| formula | system | functional | Hirshfeld spin population on each cyclopentadienyl ligand | minimum Hirshfeld spin population on a single methyl ligand | highest Hirshfeld spin density on any one methyl ligand |
|---|---|---|---|---|---|
| gaseous ZrCp2Me2⁺ | doublet, cation of: bis(cyclopentadienyl)dimethylzirconium | ωB97X-D3(BJ) | 0.02 | 0.00 | 0.82 |